First-principles data

When C8H14O4 (P1) (at 1 GPa) is calculated with HSE06+D3(BJ), the theoretical band gap E_g is 6.77 eV.
We ran TASK on ZnCuCoSr (R3m) and found that its net magnetic moment μ is 0.36 μB/atom.
We ran MACE-MPA-0 (machine-learned potential) on Mn5Si2Al (I4/mmm) and found that its average volume per atom is 11.3 Å³ per atom.
When In4Ti5Ge (P4/mmm) is calculated with HSEsol, the density of states within about 0.2 eV of the Fermi energy is 0.432 states/eV per atom.